DFT results

crystal; symmetry; functional; remark; result
HfMo; Cmm2, orthorhombic; HSE06; -; calculated E_g 0.00 eV
CsKPdC₂; P3m1, trigonal; MACE-MPA-0 (machine-learned potential); without LO-TO splitting; highest phonon wavenumber at q = 0 (without LO–TO splitting) 1861 1/cm